First-principles data

When Hg substituting for Li in LiBGeO4 [I-4] (under -1.2% of biaxial strain in the (001) plane, 1 in 8) is calculated with PET-OMAD-S (machine-learned potential), the substitution energy is 5.29 eV. We ran PBE+D3(BJ) on the point defect Sb_Ta in TaWS4 [P-6m2, no. 187] (1-in-4 replacement) and found that its substitution energy is 4.75 eV. When the point defect C_N (site 2 of 2) in β-Si3N4 (1-in-16 replacement) is calculated with SevenNet-l3i5+D3(BJ) (machine-learned potential), the substitution energy is 3.83 eV. When the point defect B_C (site 4 of 5) in ordered Sn0.2Si0.8C [P3m1, no. 156] (1-in-15 replacement) is calculated with PBEsol (remark: doubtful: it includes the strain energy of another functional's geometry), the substitution energy is 1.55 eV. We ran WC on the point defect Te_Sb in Ga3PAsSb [P3m1, no. 156] (1-in-4 replacement) (remark: doubtful: it includes the strain energy of another functional's geometry) and found that its substitution energy is 0.04 eV. When Ga substituting for Si in CaSnSiO5 [C2/c] (1 in 4) is calculated with RPBE (remark: doubtful: it includes the strain energy of another functional's geometry), the substitution energy is 5.15 eV. When the point defect Sn_Ge in Si4C3Ge [Amm2, no. 38] (1-in-4 replacement) is calculated with PET-OMAD-S (machine-learned potential), the substitution energy is 2.24 eV. We ran r2SCAN+SOC on the point defect Ti_Zr in Hf2ZrCN2 [I4/mmm, no. 139] (1-in-5 replacement) (remark: doubtful: it includes the strain energy of another functional's geometry) and found that its substitution energy is 0.07 eV. When P substituting for N in δ-WN [P-6m2] (1 in 18) is calculated with PBE (remark: doubtful: it includes the strain energy of another functional's geometry), the substitution energy is 1.05 eV. We ran PBE on Al substituting for Si (site 1 of 4) in GeSi4C4Sn [Cm] (1 in 12) (remark: doubtful) and found that its substitution energy is -0.56 eV. We ran PBEsol on B substituting for C (site 4 of 4) in Si8C5Ge3 [P-4] (1 in 10) (remark: doubtful) and found that its substitution energy is 0.07 eV. We ran r2SCAN on the point defect Ga_Sn in ordered Si0.5Ge0.375Sn0.125 [P1, no. 1] (1-in-4 replacement) and found that its substitution energy is -0.18 eV.